Calculations on a C_N center (next to 1 In, 2 Sc and 3 Y) in Y3Sc3In2N8 in #10 (site fraction 1/16) with PET-OMat-S (machine-learned potential) yield a substitution energy of 3.4 eV.

Calculations on Pt substituting for Ni in ZrFeNi4 in F-43m (1 in 16) with SevenNet-0 (machine-learned potential) yield a substitution energy of -0.5 eV.

Calculations on Ta substituting for Pu in SrPuO4 in R-3m (1 in 4) with DFT-PBEsol yield a substitution energy of 1.2 eV.

With DFT-HSE06, we obtain for In substituting for Mg (site 1 of 2) in Mg3Pt12Ag in P4/mmm (1 in 6) a substitution energy of 0.7 eV.